formula & case & method & remark & result \\
\hline
gas-phase reaction GaMe(NH2)2 → Ga(NH2)2 + Me & - & a collision-limit estimate on ωB97M-V//PBE0-D3(BJ) & not checked against measurements; a structure keeps a stray imaginary mode & log10 of an upper bound on the high-pressure rate constant in s⁻¹ (200 °C) -19.2; log10 of an upper bound on the high-pressure rate constant in s⁻¹ (300 °C) -12.8; log10 of an upper bound on the high-pressure rate constant in s⁻¹ (400 °C) -8.3 \\
gas-phase reaction SiMe(NH2)3 → Si(NH2)3 + Me & - & a collision-limit estimate on PBE0-D3(BJ) & not checked against measurements & log10 of an upper bound on the high-pressure rate constant in s⁻¹ (200 °C) -23.0; log10 of an upper bound on the high-pressure rate constant in s⁻¹ (300 °C) -15.8; log10 of an upper bound on the high-pressure rate constant in s⁻¹ (400 °C) -10.7 \\
the gas-phase reaction Nb(NH2)5 → Nb(NH2)4 + NH2 & - & a collision-limit estimate on CCSD(T)//PBE0-D3(BJ) & not checked against measurements & log10 of an upper bound on the high-pressure rate constant in s⁻¹ (200 °C) -12.2; log10 of an upper bound on the high-pressure rate constant in s⁻¹ (300 °C) -6.9; log10 of an upper bound on the high-pressure rate constant in s⁻¹ (400 °C) -3.1 \\
gas-phase reaction GeCl3(Me-amd) → GeCl3 + Me-amd & Me-amd: N,N'-dimethylacetamidinato & a collision-limit estimate on PBE0-D3(BJ) & not checked against measurements & log10 of an upper bound on the high-pressure rate constant in s⁻¹ (200 °C) -14.2; log10 of an upper bound on the high-pressure rate constant in s⁻¹ (300 °C) -8.2; log10 of an upper bound on the high-pressure rate constant in s⁻¹ (400 °C) -4.0 \\
gas-phase reaction MoPhCl5 → MoCl5 + Ph & - & a collision-limit estimate on ωB97M-V//PBE0-D3(BJ) & not checked against measurements; unsure, as CCSD(T) disagrees & log10 of an upper bound on the high-pressure rate constant in s⁻¹ (200 °C) 12.3 \\
gas-phase reaction RuH2(CO)4 → RuH(CO)4 + H & - & a collision-limit estimate on r²SCAN-D4//PBE0-D3(BJ) & not checked against measurements & log10 of an upper bound on the high-pressure rate constant in s⁻¹ (200 °C) -15.2; log10 of an upper bound on the high-pressure rate constant in s⁻¹ (300 °C) -9.6; log10 of an upper bound on the high-pressure rate constant in s⁻¹ (400 °C) -5.6 \\
the gas-phase reaction BiEt → Bi + Et & - & a collision-limit estimate on PBE0-D3(BJ) & not checked against measurements & log10 of an upper bound on the high-pressure rate constant in s⁻¹ (200 °C) -0.1; log10 of an upper bound on the high-pressure rate constant in s⁻¹ (300 °C) 2.8; log10 of an upper bound on the high-pressure rate constant in s⁻¹ (400 °C) 4.8 \\
gas-phase reaction Sn(vinyl)Cl3 → SnCl3 + vinyl & - & a collision-limit estimate on r²SCAN-D4//PBE0-D3(BJ) & not checked against measurements & log10 of an upper bound on the high-pressure rate constant in s⁻¹ (200 °C) -11.5; log10 of an upper bound on the high-pressure rate constant in s⁻¹ (300 °C) -6.2; log10 of an upper bound on the high-pressure rate constant in s⁻¹ (400 °C) -2.5 \\
gas-phase reaction PMe2I → PMe2 + I & - & a collision-limit estimate on CCSD(T)//PBE0-D3(BJ) & not checked against measurements & log10 of an upper bound on the high-pressure rate constant in s⁻¹ (200 °C) -8.3; log10 of an upper bound on the high-pressure rate constant in s⁻¹ (300 °C) -4.0; log10 of an upper bound on the high-pressure rate constant in s⁻¹ (400 °C) -1.0 \\
gas-phase reaction Zr(NiPr2)(OMe)3 → Zr(OMe)3 + NiPr2 & - & a collision-limit estimate on r²SCAN-D4//PBE0-D3(BJ) & not checked against measurements & log10 of an upper bound on the high-pressure rate constant in s⁻¹ (200 °C) -16.2; log10 of an upper bound on the high-pressure rate constant in s⁻¹ (300 °C) -9.8; log10 of an upper bound on the high-pressure rate constant in s⁻¹ (400 °C) -5.3 \\
the gas-phase reaction Zn(SiH3)Cl → Zn(SiH3) + Cl & - & a collision-limit estimate on r²SCAN-D4//PBE0-D3(BJ) & not checked against measurements & log10 of an upper bound on the high-pressure rate constant in s⁻¹ (200 °C) -32.5; log10 of an upper bound on the high-pressure rate constant in s⁻¹ (300 °C) -23.8; log10 of an upper bound on the high-pressure rate constant in s⁻¹ (400 °C) -17.7 \\
gas-phase reaction Ti(C5Me5)(OH)3 → Ti(C5Me5)(OH)2 + OH & - & a collision-limit estimate on CCSD(T)//PBE0-D3(BJ) & not checked against measurements & log10 of an upper bound on the high-pressure rate constant in s⁻¹ (200 °C) -27.1; log10 of an upper bound on the high-pressure rate constant in s⁻¹ (300 °C) -19.1; log10 of an upper bound on the high-pressure rate constant in s⁻¹ (400 °C) -13.5 \\
gas-phase reaction SiF3(NH2) → SiF3 + NH2 & - & a collision-limit estimate on ωB97M(2)//PBE0-D3(BJ) & not checked against measurements & log10 of an upper bound on the high-pressure rate constant in s⁻¹ (200 °C) -37.1; log10 of an upper bound on the high-pressure rate constant in s⁻¹ (300 °C) -27.5; log10 of an upper bound on the high-pressure rate constant in s⁻¹ (400 °C) -20.8 \\
gas-phase reaction Ir(C5Me5)(C2H4)2 → Ir(C5Me5)(C2H4) + C2H4 & - & a collision-limit estimate on CCSD(T)//PBE0-D3(BJ) & not checked against measurements & log10 of an upper bound on the high-pressure rate constant in s⁻¹ (200 °C) -2.8; log10 of an upper bound on the high-pressure rate constant in s⁻¹ (300 °C) 1.0; log10 of an upper bound on the high-pressure rate constant in s⁻¹ (400 °C) 3.6 \\
gas-phase reaction Ru(dmbd)(CO)3 → Ru(CO)3 + dmbd & dmbd: 2,3-dimethylbutadiene & a collision-limit estimate on PBE0-D3(BJ) & not checked against measurements & log10 of an upper bound on the high-pressure rate constant in s⁻¹ (200 °C) -10.2; log10 of an upper bound on the high-pressure rate constant in s⁻¹ (300 °C) -4.9; log10 of an upper bound on the high-pressure rate constant in s⁻¹ (400 °C) -1.1 \\
gas-phase reaction TaBr → Ta + Br & - & a collision-limit estimate on PBE0-D3(BJ) & not checked against measurements; spin-orbit coupling is treated only roughly; a ground state's spin is unsure & log10 of an upper bound on the high-pressure rate constant in s⁻¹ (200 °C) -23.5; log10 of an upper bound on the high-pressure rate constant in s⁻¹ (300 °C) -16.9; log10 of an upper bound on the high-pressure rate constant in s⁻¹ (400 °C) -12.2 \\